Formula; Symmetry; System; Method; Remark; Enthalpy relative to the Cmcm structure [meV/atom]
RbHS; #160; 3 GPa; LDA; doubtful: it includes the strain energy of another functional's geometry; 18.78